Relaxed structures from a DFT study of Ge on Ga's site at the Ga core of the 30° Shockley partial in GaAs (F-43m)

They can include metastable forms and reference structures, such as a clean host or a free molecule. Learned potentials proposed many of the starting structures, and made any amorphous part.

The defect in the dipole's cell (As288Ga287Ge, charge -1), relaxed in r2SCAN:
576
Lattice="21.4436 -19.6645 0.9696 20.3312 19.6645 -0.8532 0 0 16.0337" pbc="T T T"
As 12.494 9.401 -0.361
Ga 28.729 10.235 -0.284
As 17.192 6.128 -0.188
Ga 19.509 6.941 -0.151
Ga 26.453 6.952 -0.194
As 19.489 9.395 -0.165
As 26.429 9.398 -0.202
Ga 14.825 10.215 -0.239
Ga 21.805 10.213 -0.154
As 14.851 12.68 -0.215
As 21.91 2.852 -0.071
Ga 24.208 3.675 -0.088
As 24.151 6.126 -0.147
As 21.813 12.667 -0.12
Ga 17.185 13.484 -0.134
Ga 24.126 13.491 -0.143
As 17.247 15.939 -0.052
As 24.159 15.943 -0.068
Ga 15.157 0.39 0.038
Ga 22.036 0.4 0.043
Ga 19.579 16.776 -0.019
As 12.895 -0.439 0.065
Ga 12.953 -2.893 0.265
Ga 26.842 -2.868 0.252
As 29.293 -6.939 0.406
As 31.644 -3.585 0.414
Ga 10.732 -6.253 0.471
Ga 31.621 -6.073 0.5
As 10.718 -3.848 0.475
As 8.4 -6.999 0.604
Ga 6.133 -2.873 0.742
Ga 34.006 -2.803 0.86
As 6.215 -0.411 0.931
Ga 3.959 0.419 0.973
As 41.195 -0.424 1.101
Ga 38.916 0.415 1.152
As 4.228 2.875 1.211
As 34.2 -0.363 1.273
Ga 6.597 3.663 1.29
As 6.642 6.131 1.378
Ga 34.489 3.738 1.499
As 34.53 6.18 1.534
Ga 8.987 6.92 1.55
Ga 11.327 10.248 1.616
As 11.414 2.791 1.674
As 32.184 2.999 1.665
As 13.685 6.119 1.716
Ga 29.894 7.025 1.694
As 29.89 9.453 1.706
Ga 13.727 3.655 1.787
As 27.615 6.142 1.802
Ga 16.009 6.938 1.799
As 15.999 9.399 1.778
As 22.962 9.393 1.847
Ga 18.324 10.21 1.837
Ga 25.271 10.213 1.812
As 25.267 12.659 1.845
As 9.512 -0.614 1.947
As 18.432 2.855 1.904
As 25.374 2.86 1.922
Ga 20.738 3.671 1.921
Ga 27.668 3.688 1.862
As 20.678 6.124 1.862
Ga 22.988 6.941 1.857
As 18.342 12.667 1.871
Ga 20.663 13.489 1.894
As 30.046 -0.405 1.972
Ga 11.702 0.356 2.047
Ga 25.488 0.409 2.044
As 20.713 15.943 1.975
Ga 23.034 16.779 1.96
As 16.293 -0.419 2.077
As 23.203 -0.423 2.063
Ga 18.581 0.404 2.051
As 18.723 -16.787 2.2
Ga 21.042 -15.959 2.175
As 21.04 -3.689 2.19
Ga 16.403 -2.87 2.202
Ga 23.348 -2.874 2.198
As 21.108 -13.503 2.251
Ga 16.5 -12.667 2.309
Ga 23.432 -12.687 2.266
As 16.505 -10.22 2.332
As 23.451 -10.23 2.291
Ga 18.814 -9.406 2.29
Ga 25.777 -9.419 2.339
As 18.791 -6.955 2.271
As 25.767 -6.96 2.31
Ga 14.159 -6.149 2.337
Ga 21.1 -6.141 2.258
As 14.112 -3.701 2.274
As 28.048 -3.682 2.293
Ga 30.364 -2.82 2.334
Ga 28.091 -6.14 2.382
Ga 32.189 0.652 2.353
As 30.45 -10.263 2.482
Ga 11.882 -9.434 2.459
As 11.871 -7.003 2.479
As 32.793 -6.936 2.538
Ga 9.555 -2.965 2.462
Ga 7.242 -6.188 2.629
As 7.254 -3.754 2.698
Ga 35.135 -6.155 2.752
As 35.194 -3.696 2.836
Ga 37.552 -2.894 2.934
Ga 7.534 0.381 2.933
As 2.827 -0.421 2.968
Ga 0.554 0.419 3.021
As 37.805 -0.442 3.148
Ga 35.533 0.361 3.234
As 7.788 2.828 3.3
As 35.622 2.85 3.452
Ga 10.165 3.582 3.603
As 10.162 6.072 3.587
Ga 33.382 6.999 3.554
As 12.495 9.402 3.646
Ga 31.085 3.854 3.683
As 31.053 6.267 3.684
Ga 12.489 6.924 3.693
Ga 28.734 10.243 3.73
As 14.93 2.845 3.833
As 28.843 2.869 3.85
As 17.188 6.126 3.821
Ga 26.457 6.958 3.809
As 19.488 9.395 3.845
As 26.432 9.405 3.806
Ga 14.827 10.211 3.771
As 14.852 12.674 3.797
As 21.913 2.855 3.938
Ga 17.244 3.669 3.886
Ga 24.211 3.677 3.917
As 24.154 6.129 3.862
Ga 19.506 6.94 3.858
Ga 21.805 10.215 3.854
As 21.816 12.669 3.889
Ga 17.184 13.482 3.879
Ga 24.131 13.494 3.866
As 24.172 15.947 3.94
Ga 28.921 0.392 3.997
As 17.243 15.938 3.967
Ga 19.575 16.774 3.996
As 12.808 -0.442 4.109
As 19.76 -0.417 4.064
As 26.639 -0.419 4.07
Ga 15.096 0.394 4.059
Ga 22.05 0.403 4.056
As 22.187 -16.784 4.17
Ga 17.582 -15.96 4.225
Ga 24.524 -15.96 4.189
As 17.574 -3.689 4.209
As 24.531 -3.693 4.224
Ga 19.872 -2.868 4.183
As 17.645 -13.503 4.294
As 24.589 -13.501 4.271
Ga 19.958 -12.683 4.264
Ga 26.926 -12.696 4.34
As 19.97 -10.227 4.29
Ga 15.351 -9.403 4.345
Ga 22.287 -9.412 4.292
As 15.328 -6.958 4.332
As 22.269 -6.957 4.271
Ga 17.63 -6.138 4.275
Ga 24.587 -6.147 4.298
Ga 12.944 -2.89 4.277
Ga 26.844 -2.866 4.259
As 13.052 -10.234 4.436
As 26.953 -10.23 4.356
As 29.298 -6.938 4.411
As 31.658 -3.584 4.406
Ga 29.287 -9.416 4.461
Ga 10.7 -6.167 4.484
Ga 31.627 -6.073 4.503
As 10.665 -3.725 4.49
As 8.394 -6.986 4.617
Ga 6.162 -2.897 4.746
Ga 34.041 -2.852 4.841
Ga 32.257 0.658 4.85
As 6.309 -0.434 4.901
Ga 4.027 0.412 4.968
As 41.181 -0.427 5.129
As 34.38 -0.432 5.247
Ga 38.908 0.416 5.185
As 4.24 2.872 5.215
Ga 6.602 3.668 5.291
As 6.645 6.134 5.381
Ga 34.519 3.764 5.466
As 34.543 6.198 5.534
As 32.236 2.982 5.632
Ga 8.99 6.917 5.558
Ga 11.327 10.245 5.624
As 11.394 2.794 5.681
As 13.68 6.114 5.727
Ga 29.9 7.019 5.709
As 29.893 9.449 5.721
Ga 13.719 3.646 5.8
Ga 27.667 3.694 5.83
As 27.617 6.146 5.807
Ga 16.005 6.935 5.81
As 15.997 9.396 5.789
Ga 18.323 10.208 5.846
Ga 25.269 10.212 5.821
As 18.432 2.856 5.911
As 25.377 2.86 5.928
Ga 20.737 3.673 5.927
As 20.678 6.125 5.87
Ga 22.986 6.943 5.863
As 22.96 9.393 5.855
As 18.342 12.665 5.882
As 25.265 12.657 5.857
Ga 20.664 13.488 5.903
As 30.255 -0.346 5.975
Ga 18.587 0.405 6.046
As 20.716 15.943 5.984
Ga 23.037 16.782 5.967
As 16.304 -0.421 6.061
As 23.212 -0.42 6.083
Ga 11.591 0.36 6.087
Ga 25.502 0.409 6.061
As 18.728 -16.785 6.21
Ga 21.046 -15.956 6.187
As 21.044 -3.685 6.202
Ga 16.404 -2.872 6.203
Ga 23.353 -2.871 6.208
As 21.11 -13.5 6.26
Ga 16.514 -12.658 6.311
Ga 23.433 -12.681 6.275
As 16.51 -10.213 6.341
As 23.455 -10.223 6.3
Ga 18.819 -9.401 6.299
Ga 25.783 -9.412 6.347
As 18.793 -6.951 6.282
As 25.778 -6.95 6.317
Ga 14.162 -6.151 6.339
Ga 21.103 -6.137 6.268
As 14.115 -3.705 6.276
As 28.075 -3.662 6.292
Ga 30.395 -2.786 6.32
Ga 11.883 -9.436 6.447
Ga 28.105 -6.127 6.386
As 30.45 -10.265 6.491
As 11.872 -7.006 6.452
As 32.791 -6.94 6.545
Ga 7.239 -6.192 6.648
Ga 9.54 -2.972 6.558
As 7.241 -3.76 6.729
Ga 35.135 -6.168 6.766
As 35.189 -3.708 6.851
Ga 37.541 -2.89 6.95
As 9.574 -0.606 7.015
As 2.846 -0.418 6.956
Ga 0.568 0.418 7.022
Ga 7.397 0.394 6.964
As 37.755 -0.43 7.18
Ga 35.495 0.451 7.237
As 7.765 2.831 7.309
As 35.624 2.902 7.452
Ga 10.155 3.573 7.619
Ga 31.073 3.767 7.64
As 10.157 6.066 7.599
Ga 33.385 7.002 7.555
As 31.075 6.204 7.682
Ga 12.485 6.922 7.703
As 12.492 9.402 7.656
Ga 28.73 10.235 7.741
As 14.938 2.842 7.841
As 17.191 6.129 7.83
Ga 26.452 6.954 7.815
As 26.429 9.4 7.814
Ga 14.825 10.211 7.783
As 14.851 12.675 7.812
Ga 29.013 0.454 7.938
As 21.909 2.853 7.944
As 28.818 2.895 7.852
Ga 17.245 3.673 7.894
Ga 24.206 3.678 7.919
As 24.15 6.129 7.869
Ga 19.508 6.941 7.866
As 19.488 9.395 7.854
Ga 21.804 10.214 7.863
As 21.813 12.667 7.899
Ga 17.184 13.485 7.887
Ga 24.126 13.491 7.876
As 17.243 15.943 7.976
As 24.16 15.943 7.951
Ga 19.578 16.775 8.005
As 12.893 -0.439 8.082
As 19.743 -0.417 8.074
As 26.721 -0.41 8.062
Ga 15.154 0.39 8.055
Ga 22.036 0.402 8.064
As 22.191 -16.784 8.179
Ga 24.529 -15.961 8.195
Ga 17.604 -15.949 8.235
As 17.567 -3.687 8.218
As 24.549 -3.682 8.231
Ga 19.867 -2.868 8.191
As 17.649 -13.495 8.303
As 24.59 -13.502 8.277
Ga 19.963 -12.678 8.273
Ga 26.928 -12.701 8.348
As 19.976 -10.223 8.299
Ga 22.293 -9.407 8.301
As 15.321 -6.959 8.341
As 22.278 -6.951 8.279
Ga 17.625 -6.137 8.284
Ga 24.597 -6.139 8.305
Ga 12.953 -2.893 8.282
Ga 26.869 -2.862 8.261
As 13.04 -10.225 8.443
As 26.953 -10.233 8.364
Ga 15.347 -9.405 8.353
As 29.293 -6.941 8.419
As 31.636 -3.601 8.412
Ga 29.285 -9.419 8.469
Ga 10.732 -6.254 8.49
Ga 31.623 -6.09 8.514
As 10.717 -3.849 8.492
As 8.401 -7 8.627
Ga 6.134 -2.872 8.761
Ga 33.998 -2.891 8.845
As 6.216 -0.41 8.952
Ga 3.961 0.42 8.996
As 41.187 -0.424 9.134
As 34.277 -0.43 9.192
Ga 38.907 0.417 9.195
As 4.228 2.875 9.23
Ga 6.597 3.663 9.307
As 6.642 6.131 9.395
Ga 34.549 3.774 9.491
As 34.537 6.204 9.543
Ga 32.213 0.66 9.634
Ga 8.987 6.919 9.567
Ga 11.326 10.245 9.634
As 11.414 2.791 9.691
As 32.227 3.037 9.672
As 13.684 6.12 9.734
Ga 29.912 6.993 9.707
As 29.898 9.43 9.722
Ga 13.726 3.655 9.804
As 27.617 6.151 9.813
Ga 16.009 6.939 9.819
As 15.998 9.399 9.8
Ga 25.27 10.211 9.829
As 18.431 2.855 9.92
As 25.369 2.858 9.929
Ga 20.737 3.672 9.935
Ga 27.648 3.705 9.854
As 20.677 6.124 9.878
Ga 22.986 6.942 9.872
As 22.961 9.393 9.863
Ga 18.323 10.21 9.855
As 18.341 12.667 9.89
As 25.268 12.657 9.862
Ga 20.663 13.488 9.913
As 9.515 -0.615 9.967
As 30.127 -0.412 10.041
Ga 25.523 0.408 10.045
As 20.713 15.942 9.995
Ga 23.034 16.778 9.979
As 16.29 -0.42 10.093
As 23.227 -0.419 10.071
Ga 11.703 0.356 10.064
Ga 18.577 0.404 10.066
As 18.727 -16.785 10.226
Ga 21.048 -15.956 10.197
As 21.047 -3.685 10.205
Ga 16.401 -2.872 10.218
Ga 23.357 -2.871 10.211
As 21.11 -13.5 10.27
Ga 16.515 -12.659 10.323
Ga 23.434 -12.684 10.284
As 16.509 -10.214 10.347
As 23.455 -10.225 10.309
Ga 18.819 -9.401 10.306
As 18.794 -6.951 10.287
As 25.775 -6.952 10.327
Ga 21.105 -6.137 10.274
As 14.111 -3.704 10.291
As 28.068 -3.67 10.31
Ga 25.782 -9.414 10.356
Ga 14.159 -6.152 10.354
Ga 28.102 -6.136 10.399
Ga 30.408 -2.863 10.371
As 30.448 -10.263 10.5
Ga 11.884 -9.441 10.474
As 11.871 -7.01 10.495
Ga 9.556 -2.966 10.48
As 32.788 -6.938 10.559
Ga 7.242 -6.187 10.648
As 7.255 -3.754 10.716
Ga 35.128 -6.153 10.776
As 35.171 -3.687 10.868
Ga 37.528 -2.885 10.952
As 2.824 -0.422 10.989
Ga 0.55 0.418 11.046
Ga 7.537 0.382 10.95
As 37.703 -0.421 11.167
Ga 35.426 0.455 11.263
As 7.789 2.829 11.317
As 35.606 2.906 11.485
Ga 10.166 3.583 11.62
As 10.163 6.073 11.604
Ga 33.382 6.985 11.578
Ga 31.042 3.774 11.712
As 31.065 6.206 11.701
Ga 12.489 6.925 11.711
As 12.494 9.404 11.665
Ga 28.738 10.235 11.742
As 14.93 2.845 11.849
As 17.189 6.125 11.839
Ga 26.455 6.957 11.827
As 26.433 9.403 11.822
Ga 14.824 10.219 11.791
As 14.845 12.686 11.82
As 28.79 2.896 11.863
Ga 17.245 3.668 11.903
Ga 24.208 3.678 11.93
As 24.153 6.129 11.876
Ga 19.507 6.939 11.875
As 19.489 9.394 11.861
Ga 21.805 10.213 11.872
As 21.817 12.667 11.906
Ga 17.18 13.489 11.893
Ga 24.132 13.492 11.882
Ga 28.946 0.46 12.015
As 21.912 2.853 11.95
As 17.233 15.946 11.98
As 24.174 15.945 11.957
Ga 19.567 16.776 12.01
As 12.808 -0.443 12.126
As 19.76 -0.419 12.073
As 26.673 -0.415 12.076
Ga 15.096 0.394 12.076
Ga 22.051 0.402 12.059
As 22.187 -16.784 12.192
Ga 17.592 -15.952 12.249
Ga 24.524 -15.96 12.208
As 17.573 -3.692 12.224
As 24.539 -3.687 12.239
Ga 19.872 -2.87 12.197
As 17.642 -13.497 12.316
As 24.588 -13.501 12.289
Ga 19.958 -12.68 12.283
As 19.971 -10.225 12.308
Ga 22.289 -9.41 12.309
As 15.326 -6.965 12.348
As 22.272 -6.954 12.287
Ga 17.628 -6.142 12.291
Ga 24.592 -6.143 12.315
Ga 12.944 -2.891 12.294
Ga 26.856 -2.865 12.278
Ga 26.926 -12.697 12.357
As 26.951 -10.231 12.374
Ga 15.348 -9.411 12.364
As 29.293 -6.941 12.433
As 13.047 -10.246 12.454
Ga 29.285 -9.419 12.479
Ga 10.701 -6.171 12.501
Ga 31.622 -6.086 12.532
As 10.666 -3.729 12.506
As 31.647 -3.599 12.453
As 8.396 -6.992 12.631
Ga 6.162 -2.895 12.763
Ga 34.008 -2.813 12.871
As 6.312 -0.434 12.917
Ga 4.031 0.412 12.983
As 41.145 -0.423 13.137
As 34.171 -0.355 13.21
Ga 38.859 0.416 13.199
As 4.242 2.872 13.232
Ga 6.604 3.668 13.309
As 6.646 6.135 13.398
Ga 34.478 3.747 13.532
As 34.524 6.184 13.566
Ga 8.99 6.919 13.575
Ga 11.327 10.247 13.644
As 11.395 2.794 13.699
As 32.179 2.954 13.682
As 13.68 6.114 13.744
Ga 29.904 7.003 13.723
As 29.895 9.437 13.729
Ga 13.72 3.646 13.817
As 27.614 6.148 13.825
Ga 16.006 6.935 13.826
As 15.998 9.397 13.804
Ga 25.27 10.209 13.838
As 18.435 2.854 13.927
As 25.364 2.857 13.942
Ga 20.74 3.671 13.944
Ga 27.649 3.699 13.89
As 20.679 6.124 13.886
Ga 22.988 6.94 13.881
As 22.961 9.391 13.871
Ga 18.323 10.21 13.861
As 18.342 12.667 13.893
As 25.266 12.655 13.873
Ga 20.664 13.489 13.917
As 30.123 -0.364 14.015
As 20.715 15.944 13.994
Ga 23.037 16.782 13.98
As 16.306 -0.423 14.076
As 23.2 -0.424 14.084
Ga 11.593 0.36 14.103
Ga 18.589 0.403 14.059
Ga 25.487 0.406 14.06
As 18.716 -16.788 14.235
Ga 21.039 -15.958 14.206
As 21.04 -3.689 14.216
Ga 16.404 -2.874 14.219
Ga 23.348 -2.875 14.222
As 21.105 -13.502 14.279
Ga 16.5 -12.67 14.337
Ga 23.43 -12.683 14.293
As 23.452 -10.226 14.317
Ga 18.813 -9.407 14.316
As 18.789 -6.956 14.298
As 25.772 -6.954 14.337
Ga 21.099 -6.142 14.284
As 14.115 -3.707 14.293
As 28.061 -3.667 14.32
As 16.502 -10.222 14.36
Ga 25.78 -9.415 14.366
Ga 14.161 -6.154 14.356
Ga 28.099 -6.132 14.41
Ga 30.381 -2.808 14.377
As 30.451 -10.264 14.509
Ga 11.883 -9.443 14.466
As 11.872 -7.011 14.468
As 32.79 -6.937 14.57
Ga 9.541 -2.973 14.574
Ge 32.311 0.647 14.6
Ga 7.24 -6.193 14.66
As 7.242 -3.761 14.743
Ga 35.126 -6.136 14.785
As 35.168 -3.668 14.881
Ga 37.53 -2.884 14.965
As 9.575 -0.607 15.028
As 2.841 -0.418 14.964
Ga 0.562 0.417 15.023
Ga 7.4 0.395 14.98
As 37.71 -0.427 15.194
Ga 35.413 0.402 15.27
As 7.766 2.832 15.326
As 35.594 2.871 15.493
Ga 10.156 3.573 15.636
As 10.158 6.066 15.615
Ga 33.373 6.999 15.592
Ga 31.062 3.796 15.704
As 31.056 6.225 15.716
Ga 12.486 6.922 15.72
As 14.94 2.841 15.857
As 28.809 2.879 15.88
Ga 17.247 3.672 15.91
Ga 28.905 0.419 15.986
As 19.742 -0.418 16.088
As 26.634 -0.421 16.083
As 22.19 -16.786 16.193
Ga 24.528 -15.962 16.21
As 17.566 -3.688 16.235
As 24.529 -3.693 16.248
Ga 19.866 -2.869 16.207
Ga 17.57 -15.961 16.255
As 17.637 -13.505 16.325
As 24.59 -13.503 16.293
Ga 19.952 -12.685 16.291
As 19.968 -10.23 16.316
Ga 22.286 -9.414 16.318
As 22.268 -6.959 16.296
Ga 17.623 -6.139 16.301
Ga 24.586 -6.148 16.324
Ga 26.928 -12.701 16.365
As 26.952 -10.233 16.382
Ga 15.343 -9.406 16.374
As 15.32 -6.96 16.359
As 13.038 -10.227 16.465
Ga 29.285 -9.417 16.486
